Calculated properties

HSE06+rVV10 on r2SCAN+rVV10 geometries run on one Al atom on free-standing monolayer 1H-MoSe2 with two Se vacancies, one in each face and as close as they can be, where it lands, in a periodic sheet of 79 atoms finished: energy of the highest occupied state referenced to the atom-side vacuum level = -5.40 eV, E_LUMO − E_vac (atom side) = -4.35 eV
r2SCAN+rVV10 run on one Mg adatom on free-standing monolayer h-BN with a Stone-Wales defect, where it lands from above, in a periodic sheet of 72 atoms (remark: the atom heals the defect) finished: energy of the highest occupied state referenced to the atom-side vacuum level = -4.76 eV, E_LUMO − E_vac (atom side) = -1.92 eV
r2SCAN+rVV10 run on single Pt atom on free-standing monolayer 1H-MoSe₂ with a V_MoSe3 vacancy complex (one Mo and three neighbouring Se, cut from the upper face), where it lands from above, in a periodic sheet of 77 atoms finished: energy of the highest occupied state referenced to the atom-side vacuum level = -5.36 eV, E_LUMO − E_vac (atom side) = -4.91 eV
r2SCAN+rVV10 run on single K atom on suspended single-layer 1H-MoTe₂ with one V_Te in the top face, where it lands from above, in a periodic sheet of 62 atoms finished: energy of the highest occupied state referenced to the atom-side vacuum level = -4.25 eV, E_LUMO − E_vac (atom side) = -3.58 eV
HSE06+rVV10 on r2SCAN+rVV10 geometries run on isolated Nb atom on a suspended pristine GaSe monolayer, where it lands, in a periodic sheet of 64 atoms finished: energy of the highest occupied state referenced to the atom-side vacuum level = -4.00 eV, E_LUMO − E_vac (atom side) = -3.21 eV
r2SCAN+rVV10 run on one Co atom on free-standing monolayer h-BN with a single B vacancy, at 2% biaxial tension, where it lands, in a periodic sheet of 71 atoms finished: energy of the highest occupied state referenced to the atom-side vacuum level = -5.61 eV, E_LUMO − E_vac (atom side) = -4.08 eV
HSE06+rVV10 on r2SCAN+rVV10 geometries run on one cobalt atom on an unsupported 1T-SnS₂ monolayer with two sulfur vacancies, one on each side, at the closest possible distance, where it lands, in a periodic sheet of 46 atoms finished: energy of the highest occupied state referenced to the atom-side vacuum level = -6.11 eV, E_LUMO − E_vac (atom side) = -4.96 eV
HSE06+rVV10 on r2SCAN+rVV10 geometries run on lone Cs atom on a substrate-free pristine 1H-MoS₂ single layer, where it lands, in a periodic sheet of 81 atoms (remark: the spin state depends on the k-mesh) finished: energy of the highest occupied state referenced to the atom-side vacuum level = -3.27 eV, E_LUMO − E_vac (atom side) = -2.99 eV
HSE06+rVV10 on r2SCAN+rVV10 geometries run on one Ir atom on free-standing monolayer h-BN with a four-atom hole (one N and its three neighbours) whose 6 rim atoms are replaced by O, where it lands, in a periodic sheet of 68 atoms finished: energy of the highest occupied state referenced to the atom-side vacuum level = -4.89 eV, E_LUMO − E_vac (atom side) = -2.54 eV
r2SCAN+rVV10 run on one lithium atom on an unsupported 1T-SnS₂ monolayer with two sulfur vacancies, one on each side, at the closest possible distance, where it lands, in a periodic sheet of 46 atoms finished: energy of the highest occupied state referenced to the atom-side vacuum level = -5.03 eV, E_LUMO − E_vac (atom side) = -4.69 eV
HSE06+rVV10 on r2SCAN+rVV10 geometries run on Ir adatom on a free-standing GaSe monolayer containing a single top-layer Se vacancy, where it lands from above, in a periodic sheet of 63 atoms finished: energy of the highest occupied state referenced to the atom-side vacuum level = -6.28 eV, E_LUMO − E_vac (atom side) = -4.96 eV
r2SCAN+rVV10 run on free-standing pristine monolayer GaS finished: highest occupied molecular orbital (HOMO) energy with respect to vacuum = -6.58 eV, lowest unoccupied level relative to vacuum = -3.68 eV
HSE06+rVV10 on r2SCAN+rVV10 geometries run on one W adatom on free-standing monolayer h-BN with a Stone-Wales defect, where it lands from above, in a periodic sheet of 72 atoms (remark: the atom heals the defect) finished: energy of the highest occupied state referenced to the atom-side vacuum level = -4.80 eV, E_LUMO − E_vac (atom side) = -2.57 eV
r2SCAN+rVV10 run on single Cd atom on suspended single-layer 1H-WS₂ with one V_S in the top face, where it lands from above, in a periodic sheet of 80 atoms finished: energy of the highest occupied state referenced to the atom-side vacuum level = -5.06 eV, E_LUMO − E_vac (atom side) = -4.56 eV
r2SCAN+rVV10 run on one Bi atom on free-standing monolayer 1T-SnS2 with one S vacancy in the upper face, where it lands from above, in a periodic sheet of 47 atoms finished: energy of the highest occupied state referenced to the atom-side vacuum level = -5.99 eV, E_LUMO − E_vac (atom side) = -5.34 eV
r2SCAN+rVV10 run on one Nb atom on a perfect hexagonal SiO₂ bilayer sheet without a substrate, where it lands, in a periodic sheet of 84 atoms finished: energy of the highest occupied state referenced to the atom-side vacuum level = -3.36 eV, E_LUMO − E_vac (atom side) = -2.59 eV
HSE06+rVV10 on r2SCAN+rVV10 geometries run on one Ir atom on free-standing monolayer 1H-MoS2 with one Mo vacancy, where it lands, in a periodic sheet of 80 atoms finished: energy of the highest occupied state referenced to the atom-side vacuum level = -5.37 eV, E_LUMO − E_vac (atom side) = -4.59 eV
HSE06+rVV10 on r2SCAN+rVV10 geometries run on single Rh atom on freestanding 1T-HfS₂ monolayer with one S vacancy in the top S layer, where it lands from above, in a periodic sheet of 47 atoms finished: energy of the highest occupied state referenced to the atom-side vacuum level = -6.81 eV, E_LUMO − E_vac (atom side) = -5.79 eV
HSE06+rVV10 on r2SCAN+rVV10 geometries run on one Cu atom on free-standing pristine monolayer 1H-WS2, where it lands, in a periodic sheet of 81 atoms finished: energy of the highest occupied state referenced to the atom-side vacuum level = -4.20 eV, E_LUMO − E_vac (atom side) = -3.78 eV
r2SCAN+rVV10 run on single W atom on freestanding 1T-HfSe₂ monolayer with one Se vacancy in the top Se layer, where it lands from above, in a periodic sheet of 47 atoms finished: energy of the highest occupied state referenced to the atom-side vacuum level = -5.32 eV, E_LUMO − E_vac (atom side) = -4.66 eV
HSE06+rVV10 on r2SCAN+rVV10 geometries run on one K atom on free-standing monolayer 1H-MoS2 with three empty S columns about one ring, where it lands, in a periodic sheet of 75 atoms finished: energy of the highest occupied state referenced to the atom-side vacuum level = -5.32 eV, E_LUMO − E_vac (atom side) = -4.40 eV
HSE06+rVV10 on r2SCAN+rVV10 geometries run on single K atom on freestanding 1T-HfS₂ monolayer with one S vacancy in the top S layer, where it lands from above, in a periodic sheet of 47 atoms finished: energy of the highest occupied state referenced to the atom-side vacuum level = -4.19 eV, E_LUMO − E_vac (atom side) = -3.92 eV
HSE06+rVV10 on r2SCAN+rVV10 geometries run on one Ca atom on free-standing monolayer 1H-WSe2 with one W vacancy, where it lands from above, in a periodic sheet of 80 atoms finished: energy of the highest occupied state referenced to the atom-side vacuum level = -4.45 eV, E_LUMO − E_vac (atom side) = -3.70 eV
HSE06+rVV10 on r2SCAN+rVV10 geometries run on one Ag atom on free-standing monolayer 1H-WSe2 with two Se vacancies, one in each face and as close as they can be, where it lands, in a periodic sheet of 79 atoms finished: energy of the highest occupied state referenced to the atom-side vacuum level = -4.70 eV, E_LUMO − E_vac (atom side) = -3.83 eV